First-principles data

Calculations on Al1 Ca2 Ga1 La2 S8 (Pm) with WC yield a mean electron mass of 0.53 m_e.

Calculations on Hf3 Se10 Zr2 (C2/m) with r²SCAN+D3(BJ)-ATM (remark: doubtful) yield a mean electron mass of 0.52 m_e.

Calculations on a sheet of Sn3ZnO4 (Amm2) (3 layers) with DFT (LDA) yield a mean electron mass of 0.48 m_e.

Calculations on Al2 Ca2 F2 Ge1 O8 Si1 (C2) with mBJ yield a mean electron mass of 0.55 m_e.